Crystal	Space group	Case	Functional	Remark	Result
monoclinic Pb₂RuNaO₆	P2₁/c	(001) slab, film 16.1 angstroms in thickness	DFT-LDA	-	density of states within about 0.2 eV of the Fermi level 0.342 states/eV per atom; spin polarisation near the Fermi level 31.84 %; largest spin moment on one atom 0.857 μB
orthorhombic ReMoS₂Te₂	Imm2	(110) slab, film 10.0 angstroms in thickness	vdW-DF-cx	-	electron affinity 4.45 eV
rhombohedral MoVTi₂C₄	R3m	(112̄0) slab, film 7.5 angstroms in thickness	r2SCAN+SOC	-	work function 3.96 eV
monoclinic Mo₄W₂TaTi₂	C2/m	-	OFR2	-	density of states within about 0.2 eV of the Fermi level 0.756 states/eV per atom
monoclinic InNaK₂Br₄	P2/m	V_Na⁰ center, supercell of 32 atoms	r²SCAN	-	mean outward shift of the defect site's first shell of neighbours 0.233 Å; largest shift of a host atom 0.317 Å
tetragonal CuAg₃	P4/nmm	(100) slab, film 7.1 angstroms in thickness	HSE	doubtful: it includes the strain energy of another functional's geometry	surface energy 0.96 J/m²
HfTa2Nb3C6	P3m1	N substituting for C (site 5 of 6), 1 in 24	HSE	doubtful: it includes the strain energy of another functional's geometry	substitution energy -0.91 eV
tetragonal Al₆RhBa	P4/mmm	Rh_Al⁰ center (next to 5 Al), supercell of 32 atoms	GGA-PBEsol	-	density of states within about 0.4 eV of the Fermi level 0.452 states/eV per atom